DFT results

Task: estimate the r²SCAN+rVV10 with HSE06 band edges result for delafossite PtCoO₂ (01-12)/cubic ZnGa₂O₄ (110) (remark: this method failed a lab check: a barrier's change between two metals on one substrate).
Answer: electron injection barrier 1.66 eV and hole injection barrier 2.76 eV

Q: What does r²SCAN+rVV10 with HSE06 band edges give for Cmcm ScGe(001) on P3121 Te(10-10) (remark: this method failed a lab check: a barrier's change between two metals on one substrate)?
A: The electron injection barrier is 0.438 eV and the hole injection barrier is -0.0264 eV.

Task: estimate the r²SCAN+rVV10 with HSE06 band edges result for cubic LaNi₂ (100)/trigonal CaSb₂O₆ (10-12) (remark: this method failed a lab check: a barrier's change between two metals on one substrate).
Answer: electron injection barrier 0.0484 eV and hole injection barrier 4.76 eV

Q: What does r²SCAN+rVV10 with HSE06 band edges give for hexagonal TiB₂ (10-12)/sodalite-type Ca₄Al₆O₁₃ (100) (remark: this method failed a lab check: a barrier's change between two metals on one substrate)?
A: The electron injection barrier is 0.456 eV and the hole injection barrier is 5.14 eV.

Q: What does r²SCAN with HSE06 band edges give for the C₄₉-TiSi₂/AlP (001) metal-semiconductor junction (remark: this method failed a lab check: a barrier's change between two contacts on one III–V crystal; this method failed a lab check: a barrier's change between two nitrides or other such compounds on Si or Ge)?
A: The electron injection barrier is 0.961 eV and the hole injection barrier is 1.30 eV.

Q: What does r²SCAN+rVV10 with HSE06 band edges give for I4/mcm W5Si3(101) on P21 Te2O5(001) (remark: this method failed a lab check: a barrier's change between two metals on one substrate)?
A: The electron injection barrier is 0.834 eV and the hole injection barrier is 2.50 eV.

Task: estimate the r²SCAN+rVV10 with HSE06 band edges result for fcc Au (111)/hexagonal Si₃N₄ (10-10) (remark: this method failed a lab check: a barrier's change between two metals on one substrate).
Answer: electron injection barrier 4.39 eV and hole injection barrier 1.40 eV
When Au on Si3N4 (amorphous) is measured, the Schottky barrier for holes is 1.9 eV (film).

Q: What does r²SCAN+rVV10 with HSE06 band edges give for cubic Nb₃Ge (111)/rhombohedral CsICl₂ (01-12) (remark: this method failed a lab check: a barrier's change between two metals on one substrate)?
A: The electron injection barrier is 2.05 eV and the hole injection barrier is 1.16 eV.